DFT results

adsorption structure of ZrCl4 on bare, non-hydroxylated α-Al2O3(1-102), coverage 0.82 per nm², intact by r2SCAN+rVV10 => shortest bond from adsorbate Cl to surface Al 2.31 Å, shortest bond from adsorbate Zr to surface O 2.11 Å, largest change in Zr-Cl bond length on adsorption 0.253 Å